Simulation summary

monoclinic Y₂Cr₂C₃ (space group C2/m, No. 12) by r²SCAN -> ω_max 703 cm⁻¹, centroid of the phonon DOS 343 cm⁻¹, equivalent Debye temperature for the first phonon frequency moment 657 K, largest phonon DOS gap 33 cm⁻¹, ZPVE 63.7 meV atom⁻¹, cV(298 K) 0.428 J/(g K)
monoclinic Na₂FeF₅ (space group C2/c, No. 15) by r2SCAN+U -> ω_max 599 cm⁻¹, highest Γ-point LO phonon wavenumber 599 cm⁻¹, centroid of the phonon DOS 258 cm⁻¹, equivalent Debye temperature for the first phonon frequency moment 495 K, largest phonon DOS gap 34 cm⁻¹, ZPVE 48.0 meV atom⁻¹
cubic perovskite BaNbO₃ (space group Pm3̄m, No. 221) by r²SCAN (remark: may be too low, without LO-TO splitting) -> ω_max 679 cm⁻¹
triclinic NiV₂Te₂O₁₀ (space group P1̄, No. 2) by r2SCAN+U -> ω_max 938 cm⁻¹, highest Γ-point LO phonon wavenumber 938 cm⁻¹, centroid of the phonon DOS 383 cm⁻¹, equivalent Debye temperature for the first phonon frequency moment 734 K, largest phonon DOS gap 8 cm⁻¹, ZPVE 71.2 meV atom⁻¹
hexagonal HfPdAs (space group P6̄2m, No. 189) by r²SCAN -> ω_max 245 cm⁻¹, centroid of the phonon DOS 132 cm⁻¹, equivalent Debye temperature for the first phonon frequency moment 254 K, largest phonon DOS gap 18 cm⁻¹, ZPVE 24.6 meV atom⁻¹, cV(298 K) 0.200 J/(g K)
Rb2V4O9 (space group P42/m) by r2SCAN+U -> ω_max 1026 cm⁻¹
Mn(AsF6)2 (space group I-42d) by r2SCAN+U -> ω_max 775 cm⁻¹, highest Γ-point LO phonon wavenumber 775 cm⁻¹, centroid of the phonon DOS 338 cm⁻¹, equivalent Debye temperature for the first phonon frequency moment 649 K, largest phonon DOS gap 94 cm⁻¹, ZPVE 62.9 meV atom⁻¹
monoclinic CuMg₄O₅ (space group C2/m, No. 12) by r²SCAN -> ω_max 684 cm⁻¹, centroid of the phonon DOS 375 cm⁻¹, equivalent Debye temperature for the first phonon frequency moment 719 K, largest phonon DOS gap 0 cm⁻¹, ZPVE 69.7 meV atom⁻¹, cV(298 K) 0.784 J/(g K)